Calculated properties

Calculations on the (01-12) facet of Li₁₁Ni₁₃O₃₂ [No. 155] with r²SCAN yield a surface energy of 1.55 J/m2.
With r²SCAN, we obtain for FeMg₃O₂₀Ru₃Sb₂Te [No. 35] a computed band gap of 0.00 eV.
Calculations on Al₃Sb₃Si₄ [No. 143] with r2SCAN+rVV10 yield a density of 3.64 g/cm³ and a cohesive energy of 3.95 eV/atom.
Calculations on diboron trioxide-I with r²SCAN yield a shear modulus of 50 GPa and a Young's modulus of 113 GPa. As measured, B2O3 (amorphous) has a Young's modulus of 17 GPa. As measured, B2O3 (amorphous, glass) has a shear modulus of 6.55 GPa (298 K).
With r2SCAN+rVV10, we obtain for CaBi(PO4)Cl2 [C2] an energy of formation of -2.34 eV/atom.
Calculations on Bi₂S₅Sn [No. 11] with r²SCAN yield a volume of 25.9 Å³/atom.
Calculations on Cs₂Ge₄Mg [No. 63] with HSE06 yield a computed least direct gap of 1.76 eV and a computed band gap with spin-orbit coupling of 1.70 eV.
Calculations on GeS₅Sr₂Zn [No. 14] with r²SCAN yield an energy of formation of -1.42 eV/atom.
Calculations on CoAl3O6 [R32] (no spin) with r²SCAN yield a density of 4.61 g/cm³ and a cohesive energy of 6.05 eV/atom.
Calculations on C₂MnNb₂ [No. 164] (double counting: fixed, bands: pbesol, kelvin: 600) with PBEsol+DMFT at 600 K with a fixed double counting, paramagnetic yield a paramagnet's gap by DMFT of 0.0 eV, a paramagnet's largest lasting local moment along one axis by DMFT of 1.87 μB and a largest instantaneous local moment along one axis by DMFT of 2.58 μB.
With r²SCAN, we obtain for AlCrV [No. 156] a largest atomic moment of 2.92 μB, a magnetisation of 0.00 T and a size of the spin polarisation at Fermi level of 0.00 %.
Calculations on magnesium bismuthate (Bi₂MgO₆) [No. 136] with r2SCAN+rVV10 yield a shear modulus of 70 GPa and a Young's modulus of 181 GPa.
With r2SCAN+rVV10, we obtain for FeMgMnS₃ [No. 62] a volume of 17.4 Å³/atom.
Calculations on Mg3CoFe8O16 [I-42d] with r2SCAN+U yield a density of 4.57 g/cm³ and an energy above competing phases of 36 meV/atom.
Calculations on Ti5Cu8Ga3 [Pm-3m] with r²SCAN yield an energy above competing phases of 66 meV/atom and a states at Fermi level of 0.48 per eV per atom.
With GGA-PBEsol, we obtain for GeMo₉ [No. 12] a density of 10.24 g/cm³ and a states at Fermi level of 0.50 per eV per atom.